intermetallic Ru2RhCoAl4 (R3m) by r2SCAN => a 4.165 Å, length of lattice vector c 20.43 Å
MnZn (P4/mmm) by PBEsol => electronic DOS in a window of about ±0.4 eV centered on the Fermi energy 0.758 states/eV per atom, spin polarization around the Fermi energy -35.00 %, maximum local spin moment 2.852 μ_B [expt.: Mn0.50Zn0.50 (alloy, β1, CsCl type, Pm-3m): ordered moment 3.4 μB (for Mn, canted, total Mn moment, neutron diffraction)]
Al3InO4 (Amm2) by r2SCAN => ρ_calc 3.857 g/cm3, mean nearest-neighbour distance 1.932 Å, a 5.063 Å, b lattice parameter 5.062 Å, length of lattice vector c 8.726 Å, average bond length from In to its 4 closest atoms 2.232 Å
strontium calcium zinc silicide SrCaZn2Si2 (P-3m1), neutral Ca antisite on the Zn site, 24-atom cell, chemical potentials of the pure elements by HSE06 (remark: doubtful: it includes the strain energy of another functional's geometry) => E_form 1.99 eV
scandium niobium oxide ScNbO4 (C2/c), (010) face, 15.7 Å thick film by HSE06 (remark: doubtful: the cells may differ in a second way, such as a distortion that only some of them made, so their differences needn't come from the stated change) => γ_surf 1.07 J m⁻²
In2Ga3PSb4(11-20) surface (R3m), 8.7 Å thick film by HSE12s+SOC => CBM depth below vacuum 3.77 eV
titanium niobium antimonide TiNbSb (I4mm), (100) face, 7.0 Å thick film by PBEsol => γ_surf 1.98 J m⁻²
barium lanthanum zirconium oxide Ba2LaZrO6 (C2/m), neutral Zr antisite on the Ba site, 30 atoms/cell by WC => electronic DOS in a window of about ±0.4 eV centered on the Fermi energy 0.635 states/eV per atom
Si8C7Ge (Pmm2), substitutional B on the C site (site 2 of 5), site fraction 1/14 by MACE-MPA-0 (machine-learned potential) => energy of substitution 0.90 eV
orthorhombic GeSe, substitutional Fe on the Ge site, site fraction 1/16 by r2SCAN+rVV10 => total magnetization of the cell 4 μ_B, maximum local spin moment 3.374 μ_B
Sn4Ge3Si5 (Pm), substitutional Pb on the Sn site (next to 2 Si and 2 Sn), site fraction 1/8 by PBEsol+D3(BJ) => theoretical gap between the highest occupied and lowest unoccupied levels 0.000 eV
Bi5Se8 (F-43m), (001) surface, 17.9 Å film by HSE06 => work function φ 5.38 eV
VPt3Se6Te2 (P-3m1), Bi substituting for Pt (next to 6 Te), 1 in 9 by PBEsol+DMFT => largest local d moment surviving at long times in the paramagnet 1.684 μ_B, largest unscreened (instantaneous) d-shell local moment 2.295 μ_B
Pd2CuSn (P4/mmm), neutral Sn-on-Cu antisite, 32-atom cell by r2SCAN+D3(BJ)-ATM => electronic DOS in a window of about ±0.4 eV centered on the Fermi energy 0.423 states/eV per atom
H8CdC4N6S4 (P-1), neutral C vacancy (2-fold site), 46-atom cell by HSE06+D3(BJ) => theoretical max. energy gap near EF 2.520 eV, theoretical gap between the highest occupied and lowest unoccupied levels 2.520 eV, total magnetization of the cell 2 μ_B, maximum local spin moment 0.704 μ_B
CuAu-ordered CuInS2 by PBEsol0 => theoretical max. energy gap near EF 1.863 eV, theoretical gap between the highest occupied and lowest unoccupied levels 1.863 eV [expt.: CuInS2 (chalcopyrite, I-42d): band gap 1.5 eV (298 K)]